DFT results

Q: What does DFT (r2SCAN) give for the Co₂Al₃ (101) surface (space group I4/mmm) (8.6 Å thick) (remark: doubtful)?
A: The electron work function is 4.2 eV.

Task: estimate the DFT-LDA result for a sheet of NbTi2Sn2S10 (space group C2/m) (2 layers) (remark: doubtful: the cells may differ in a second way, such as a distortion that only some of them made, so their differences needn't come from the stated change).
Answer: electron work function 6.2 eV

Q: What does r²SCAN+D3(BJ) give for the Sc₂GaSn₃ (001) surface (space group I4₁/amd) (15.1 Å thick)?
A: The electron work function is 4.1 eV.

Task: estimate the rVV10 result for a freestanding sheet of HfNbSn₂S₈ (space group Pm) (2L) (remark: doubtful).
Answer: electron work function 5.9 eV